DFT results

We ran r2SCAN+rVV10 on a full inhibitor layer of acetylacetone (enol) (bound by Hacac → C5H7O2* + H*) on clean (001) surface of C54-TiSi2 (lateral cell area 1.57 nm², 2.6 molecules per square nanometre) (remark: the slab has a lower form) and found that its mean d_O-Ti at the adsorbate-surface interface is 1.98 Å, its mean d_C-Si at the adsorbate-surface interface is 2.05 Å, its mean d_O-Si at the adsorbate-surface interface is 1.78 Å, its average Bader charge on each molecule's largest adsorbed fragment is -1.13 e and its dipole moment change per cell with respect to the uninhibited surface (positive end outward = positive) is 0.87 e Å.
We ran r2SCAN+rVV10 on a full inhibitor layer of acetylacetone (enol) (bound by Hacac → C5H7O2* + ½ H2) on bare TiN(100) surface (lateral cell area 1.78 nm², 3.4 molecules per square nanometre) (remark: its electronic state is in doubt) and found that its mean d_O-Ti at the adsorbate-surface interface is 1.98 Å, its average Bader charge on each molecule's largest adsorbed fragment is -0.82 e and its dipole moment change per cell with respect to the uninhibited surface (positive end outward = positive) is 0.19 e Å.